Computed values

Task: estimate the LDA result for CuIn3 [Pm-3m] (remark: doubtful: it includes the strain energy of another functional's geometry).
Answer: ΔE relative to P3m1 83.29 meV per atom

Task: estimate the r2SCAN result for wurtzite SiC (starting from the wurtzite structure).
Answer: ΔE relative to P3m1 3.98 meV per atom

Q: What does r2SCAN give for zinc-blende ZnS [F$\bar{4}$3m, cubic]?
A: The ΔE relative to P3m1 is -0.79 meV per atom.

Q: What does MACE-MPA-0 (machine-learned potential) give for ordered Si$_{0.5}$Sn$_{0.5}$ [F$\bar{4}$3m, cubic]?
A: The ΔE relative to P3m1 is 2.86 meV per atom.